ReSTe [F-43m], (001) surface plane, t_film = 5.1 Å
functional: DFT-PBE
workfunction: 4.76 eV

YSn3 [Pm-3m], (111) surface plane, t_film = 13.3 Å
functional: r2SCAN+rVV10
workfunction: 3.88 eV

CrO2, (100) surface slab, t ≈ 9 Å, outermost O atoms replaced with S
functional: DFT-PBEsol
workfunction: 5.74 eV

ZrSnS2Se2 [Pm], 2D form, layer number N = 1
functional: DFT (LDA)
remark: doubtful
workfunction: 6.23 eV

NbWS4 [Pmmn], sheet, 1 layer
functional: DFT-PBE
workfunction: 5.94 eV

LaAu [Cmcm], (010) surface plane, t_film = 22.7 Å
functional: revPBE
workfunction: 1.73 eV

Pt2SSe3 [P2/m], 2D form, thickness of 2 layers
functional: PBE+D3(BJ)
workfunction: 4.64 eV

TaNiAl2 [I-4m2], (100) surface plane, t_film = 7.6 Å
functional: DFT-PBE
workfunction: 4.13 eV

ThPt2Si2 [P4/nmm], (100) surface plane, t_film = 4.3 Å
functional: r2SCAN+SOC
workfunction: 4.33 eV

InTe, Cd atom occupying an In lattice site (Cd_{In}) in a sheet, site fraction 1/18
functional: DFT-PBEsol
remark: doubtful
workfunction: 5.23 eV

Cu, (110) film, about 8 Å thick
functional: DFT-PBE
workfunction: 4.12 eV

Janus PtSSe [P3m1], sheet, 4 layers
functional: DFT (LDA)
remark: doubtful
workfunction: 5.57 eV

NbWMo [Fmm2], (010) surface plane, t_film = 6.8 Å
functional: DFT-PBE
workfunction: 4.69 eV

TaMoTeSe3, sheet
functional: DFT-PBEsol
remark: doubtful
workfunction: 5.44 eV

AgCoAl [I4mm], (110) surface plane, t_film = 10.2 Å
functional: DFT-PBE
workfunction: 4.42 eV

NaCrSe2, (11-20) surface slab, roughly 8 angstroms thick, using the ordered phase's crystallographic axes, outermost sodium atoms replaced by copper
functional: DFT-PBE
workfunction: 5.00 eV